crystal, space group, system, functional, result, measured
MgPtBr6, Pnn2, -, r2SCAN+rVV10, ρ 5.36 g/cm3; crystal binding energy relative to isolated atoms 2.94 eV per atom, -
LiCoO2, P21/m, no spin, DFT-r2SCAN, ρ 5.11 g/cm3; crystal binding energy relative to isolated atoms 4.71 eV per atom, "LiCoO2 (α-NaFeO2 type, R-3m): density 5.16 g/cm³"
Mg5S4Br2, P3m1, treated as non-magnetic, r2SCAN+rVV10, ρ 3.00 g/cm3; crystal binding energy relative to isolated atoms 3.82 eV per atom, -
Ba2V5O9, P4/mmm, -, DFT-PBE, ρ 6.08 g/cm3; decomposition energy ΔEd (compound minus competing phases) 32 meV per atom; crystal binding energy relative to isolated atoms 6.12 eV per atom; density of states at the Fermi level 0.31 per eV per atom, -
anti-NiAs-type MoH, -, -, DFT-r2SCAN, ρ 9.24 g/cm3; crystal binding energy relative to isolated atoms 3.97 eV per atom; density of states at the Fermi level 0.38 per eV per atom, -
Mo6Co7, R-3m, -, DFT-PBE, ρ 9.93 g/cm3; decomposition energy ΔEd (compound minus competing phases) 11 meV per atom; crystal binding energy relative to isolated atoms 5.65 eV per atom; density of states at the Fermi level 0.95 per eV per atom, -
1T-chromium diselenide, -, -, r2SCAN+rVV10, ρ 5.74 g/cm3; decomposition energy ΔEd (compound minus competing phases) 43 meV per atom; crystal binding energy relative to isolated atoms 3.70 eV per atom; density of states at the Fermi level 0.49 per eV per atom, -
B1 lithium chloride, -, -, DFT-PBE, ρ 2.06 g/cm3; decomposition energy ΔEd (compound minus competing phases) 26 meV per atom; crystal binding energy relative to isolated atoms 3.37 eV per atom, "density 2.07 g/cm³ (cubic, 298 K), cohesive energy 3.4 eV per atom"
sodium tetrafluoroaurate, I4/mcm, -, r2SCAN+rVV10, ρ 6.15 g/cm3; crystal binding energy relative to isolated atoms 3.34 eV per atom, "density 5.88 g/cm³ (KBrF4 type, powder, X-ray density)"
NiScO3, R3, -, DFT-r2SCAN, ρ 4.96 g/cm3; decomposition energy ΔEd (compound minus competing phases) 60 meV per atom; crystal binding energy relative to isolated atoms 5.85 eV per atom, -
BaCrRuH7, P42/mmc, -, DFT-r2SCAN, ρ 4.42 g/cm3; decomposition energy ΔEd (compound minus competing phases) 127 meV per atom; crystal binding energy relative to isolated atoms 3.01 eV per atom; density of states at the Fermi level 0.12 per eV per atom, -
SrRh3O6, P-31m, -, DFT-r2SCAN, ρ 5.80 g/cm3; crystal binding energy relative to isolated atoms 4.90 eV per atom; density of states at the Fermi level 0.21 per eV per atom, -
LaBiCu2Se4, P3m1, -, DFT-r2SCAN, ρ 6.55 g/cm3; decomposition energy ΔEd (compound minus competing phases) 69 meV per atom; crystal binding energy relative to isolated atoms 3.88 eV per atom, -
ZnVS2, R-3m, -, DFT-r2SCAN, ρ 4.62 g/cm3; crystal binding energy relative to isolated atoms 3.95 eV per atom, -
Fe2CoNi, I4/mmm, -, DFT-PBE, ρ 8.38 g/cm3; decomposition energy ΔEd (compound minus competing phases) 65 meV per atom; crystal binding energy relative to isolated atoms 4.91 eV per atom; density of states at the Fermi level 1.00 per eV per atom, -
scandium sesquisulfide, Immm, -, DFT-r2SCAN, ρ 2.87 g/cm3; decomposition energy ΔEd (compound minus competing phases) 16 meV per atom; crystal binding energy relative to isolated atoms 5.57 eV per atom, "Sc2S3 (Fddd): cohesive energy 5.71 eV per atom (heats of formation); Sc2S3 (Sc2S3 type, orthorhombic, Fddd): density 2.89 g/cm³ (298 K)"
SrHf2O4F2, P21/c, -, r2SCAN+rVV10, ρ 8.00 g/cm3; decomposition energy ΔEd (compound minus competing phases) 64 meV per atom; crystal binding energy relative to isolated atoms 7.10 eV per atom, -
BaPbTc2O6, Pmc21, -, DFT-r2SCAN, ρ 8.18 g/cm3; crystal binding energy relative to isolated atoms 5.39 eV per atom, -
Rb4CuSi2O7, P-1, -, DFT-r2SCAN, ρ 3.68 g/cm3; decomposition energy ΔEd (compound minus competing phases) 0 meV per atom; crystal binding energy relative to isolated atoms 4.83 eV per atom, -
Ca6Co9Ni4Pb, I4/mcm, -, DFT-r2SCAN, ρ 5.46 g/cm3; decomposition energy ΔEd (compound minus competing phases) 51 meV per atom; crystal binding energy relative to isolated atoms 3.93 eV per atom; density of states at the Fermi level 0.73 per eV per atom, -
Mn4Al11, P-1, no spin, DFT-r2SCAN, ρ 4.19 g/cm3; crystal binding energy relative to isolated atoms 3.66 eV per atom; density of states at the Fermi level 0.427 per eV per atom, -
MgGe(BO3)2, P2/c, -, DFT-r2SCAN, ρ 4.12 g/cm3; decomposition energy ΔEd (compound minus competing phases) 50 meV per atom; crystal binding energy relative to isolated atoms 5.93 eV per atom, -
Cs3Lu2I9, P-3m1, -, DFT-PBE, ρ 4.67 g/cm3; decomposition energy ΔEd (compound minus competing phases) 27 meV per atom; crystal binding energy relative to isolated atoms 3.05 eV per atom, Cs3Lu2I9 (phase not stated): density 4.8 g/cm³ (Ce-doped)
EuYB2O6, Fm-3m, -, DFT-r2SCAN, ρ 7.03 g/cm3; decomposition energy ΔEd (compound minus competing phases) 904 meV per atom; crystal binding energy relative to isolated atoms 5.87 eV per atom; density of states at the Fermi level 0.12 per eV per atom, -
NaPdIn, Cmcm, -, DFT-r2SCAN, ρ 5.44 g/cm3; decomposition energy ΔEd (compound minus competing phases) 77 meV per atom; crystal binding energy relative to isolated atoms 2.88 eV per atom; density of states at the Fermi level 0.37 per eV per atom, -
UPdSn, P63mc, -, DFT-r2SCAN, ρ 11.15 g/cm3; decomposition energy ΔEd (compound minus competing phases) -63 meV per atom; crystal binding energy relative to isolated atoms 4.82 eV per atom; density of states at the Fermi level 0.45 per eV per atom, -
tantalum tetrachloride, C2/m, -, r2SCAN+rVV10, ρ 4.43 g/cm3; decomposition energy ΔEd (compound minus competing phases) 2 meV per atom; crystal binding energy relative to isolated atoms 4.35 eV per atom, density 4.35 g/cm³ (monoclinic)
NiRhZnAl, R3m, -, DFT-r2SCAN, ρ 8.43 g/cm3; decomposition energy ΔEd (compound minus competing phases) 56 meV per atom; crystal binding energy relative to isolated atoms 4.44 eV per atom; density of states at the Fermi level 0.51 per eV per atom, -
Zn2FeO3, I-4m2, -, r2SCAN+U, ρ 5.40 g/cm3; decomposition energy ΔEd (compound minus competing phases) 36 meV per atom, -
Sc3Zr2Sn3B, P63/mcm, -, DFT-PBE, ρ 6.00 g/cm3; decomposition energy ΔEd (compound minus competing phases) 137 meV per atom; crystal binding energy relative to isolated atoms 5.08 eV per atom; density of states at the Fermi level 0.82 per eV per atom, -
Pb(OH)2, Pmn21, -, r2SCAN+rVV10, ρ 6.62 g/cm3; crystal binding energy relative to isolated atoms 3.80 eV per atom, Pb(OH)2 (phase not stated): density 5.69 g/cm³
AuXeF3, Cm, -, r2SCAN+D4, ρ 6.24 g/cm3; decomposition energy ΔEd (compound minus competing phases) 74 meV per atom, -